optB88-vdW on rev-vdW-DF2 geometries gives an ordered monolayer of the sulfonic acid C12H26O3S (R-SO3H → RSO3* + ½ H2, R = dodecyl) on adsorbate-free Mo(110) surface (remark: not checked against measurements; a small difference, which magnifies errors) an energy change per molecule added on taking the packing density from 3.58 to 4.09 per nm² (negative if energy is released) of -4.3 eV and an energy change per molecule added on taking the packing density from 4.09 to 4.77 per nm² (negative if energy is released) of -4.3 eV.